First-principles data

According to DFT-r2SCAN, In2Ga2SSe3 (space group Cm) has a hole mass (harmonic mean over directions) of 0.285 m_e.
At the PBE+D3(BJ) level, In4GaP4As (space group Cm) shows a hole mass (harmonic mean over directions) of 0.133 m_e.
According to PBEsol+D3(BJ), a sheet of Ga4SeS3 (space group Cm) (1 layer) has a hole mass (harmonic mean over directions) of 4.243 m_e.
According to DFT-PBE, LaLuAl2O6 (space group I-42m) has a hole mass (harmonic mean over directions) of 1.113 m_e, a shear modulus (Hill average) of 116.8 GPa, a Young's modulus (Hill average) of 291.4 GPa, a highest zone-centre vibration of the computed cell of 738.3 cm⁻¹, a Poisson's ratio (Hill average) of 0.248 and a longitudinal speed of sound in a polycrystal of 6.944 km/s.